Computed values

We ran r2SCAN on trigonal Zr3Pt2NiGe3 in P3m1 (-1% biaxial strain in the (11-20) plane) (remark: doubtful) and found that its me* is 1.20 m_e. When rock-salt BaO in Fm-3m (+4.5% shear strain between [001] and [110]) is calculated with WC (remark: doubtful), the me* is 0.50 m_e. Experimentally, unstrained BaO (phase not stated) has an electron mass of 0.59 m_e (600 K, Hall mobility). We ran r2SCAN+D3(BJ) on C2H3As in Cmc21 and found that its me* is 1.30 m_e. When tetragonal LaCuOTe in P4/nmm is calculated with LDA, the me* is 0.47 m_e.